According to r²SCAN+rVV10, tetragonal Mg6K5CsF18 [P4/mmm] has a bulk modulus B_0 of 80 GPa.

According to DFT-r2SCAN, monoclinic TiSi2O6 [C2/c] has a density ρ of 3.17 g/cm3, an E_compound − E_competing phases of 24 meV per atom and an atomisation energy per atom of 6.55 eV per atom.

According to G0W0 with spin-orbit coupling, rhombohedral BiAlB2O6 [R-3] has a calculated energy gap of 5.28 eV.

According to DFT-r2SCAN, hexagonal MoCuSBr [P63/m] has a mean atomic volume of 23.7 Å^3/atom.